Simulation summary

According to DFT (r2SCAN), Mn2GaSi in P4/mmm (on the lattice of Mn2AlSi) has a density of electronic states g(E) within roughly 0.2 eV on either side of the Fermi level of 0.680 states/eV per atom, an avg. Fermi velocity vF of 3.719 10⁵ m/s and a spin polarization near the Fermi level of -23.99 %.
At the BLYP level, BaZnCu in P-6m2 (on the lattice of BaAuCu) shows a density of electronic states g(E) within roughly 0.2 eV on either side of the Fermi level of 0.670 states/eV per atom and an avg. Fermi velocity vF of 5.471 10⁵ m/s.